Calculated properties

- amorphous SiO₂ with a surface OH density of 4.1 nm⁻², band of the torsion of OH bonded to Si (one mode per cell) at the reacting site before the step O-H* + SiMe3(OEt) → O-SiMe2(OEt)* + CH4, 1.5 nm² cell: DFT-PBEsol (remark: not checked against measurements; one small patch, and a learned potential made the glass; less sure, as it couples to atoms that were held; rough, from few k-points) infrared intensity per cell, sum of the two in-plane polarizations 6.9 km/mol